Calculated properties

## CdHgBaSb₂ (Pnma, no. 62)
r2SCAN meta-GGA results
formation energy: -0.59 eV/atom

## Co₄ZnS₅ (Cmc2₁, no. 36)
r2SCAN+rVV10 results
formation energy: -0.55 eV/atom

## TiPa₂ (P3̄m1, no. 164)
optB86b-vdW results
formation energy: 0.14 eV/atom

## ordered Na₀.₅Li₀.₅N₃ (C2/m, no. 12)
r2SCAN meta-GGA results
formation energy: -0.14 eV/atom

## RbSb₂ (C2/m, no. 12)
r2SCAN+rVV10 results
formation energy: -0.40 eV/atom

## MgGd₂Ge₂ (P4/mbm, no. 127)
r2SCAN meta-GGA results
formation energy: -0.83 eV/atom

## TaCoTe (R3̄m, no. 166)
r2SCAN+rVV10 results
formation energy: -0.30 eV/atom

## InGdSe₂ (R3̄m, no. 166)
r2SCAN+rVV10 results
formation energy: -1.47 eV/atom

## FeRbCl₃ (Amm2, no. 38)
DFT (PBE) results
formation energy: -1.30 eV/atom

## Cs2BaTe2 (P-3m1)
r2SCAN meta-GGA results
formation energy: -1.49 eV/atom

## 1T-chromium ditelluride
r2SCAN meta-GGA results
formation energy: -0.36 eV/atom

## KMnS2 (I-42d)
DFT (PBE) results
formation energy: -0.84 eV/atom

## double perovskite PtNiLa₂O₆
r2SCAN+rVV10 results
formation energy: -2.44 eV/atom

## Cs2LiLaBi2 (P42/nmc)
r2SCAN meta-GGA results
formation energy: -0.81 eV/atom

## CsTiTe2 (C2/m)
r2SCAN meta-GGA results
formation energy: -1.01 eV/atom

## CuSr₂O₂F₂ (Cmce, no. 64)
r2SCAN meta-GGA results
formation energy: -2.88 eV/atom

## BeLiKTe₂ (I4̄m2, no. 119)
r2SCAN+rVV10 results
formation energy: -0.89 eV/atom

## MoCr₉Tl₂S₁₆ (P1̄, no. 2)
r2SCAN meta-GGA results
formation energy: -0.98 eV/atom

## GdMgAg2 (Fm-3m)
DFT (PBE) results
formation energy: -0.30 eV/atom

## VMnN₂ (P4/mmm, no. 123)
r2SCAN meta-GGA results
formation energy: -0.91 eV/atom

## MoCs₂F₄ (P4/mmm, no. 123)
r2SCAN+U results
formation energy: -2.69 eV/atom

## AlGeTe (R3̄m, no. 166)
r2SCAN+rVV10 results
formation energy: -0.33 eV/atom

## Mg7Zr3As4Se6 (R-3m)
r2SCAN+rVV10 results
formation energy: -1.34 eV/atom

## iron germanide (FeGe) (I4̄m2, no. 119)
r2SCAN meta-GGA results
formation energy: 0.34 eV/atom

## Mo₂VTiC₄ (P3̄m1, no. 164)
r2SCAN meta-GGA results
formation energy: -0.46 eV/atom

## Ag₂CdC₄N₄ (P2/m, no. 10)
r2SCAN meta-GGA results
formation energy: 0.41 eV/atom

## Rh₅CoMg₂B₂ (P4/mbm, no. 127)
r2SCAN meta-GGA results
formation energy: -0.51 eV/atom

## Zn₂SiS₄ (Pmn2₁, no. 31)
r2SCAN+rVV10 results
formation energy: -0.87 eV/atom

## Mn₂ZnBa₃O₆ (C2, no. 5)
r2SCAN meta-GGA results
formation energy: -2.36 eV/atom

## cesium strontium fluoride (CsSrF₃) (Fd3̄m, no. 227)
r2SCAN meta-GGA results
formation energy: -3.60 eV/atom

## Zn₃V₄P₆O₂₄ (P1̄, no. 2)
r2SCAN+U results
formation energy: -2.46 eV/atom

## Th4SnI4 (Ibam)
r2SCAN+rVV10 results
formation energy: -0.81 eV/atom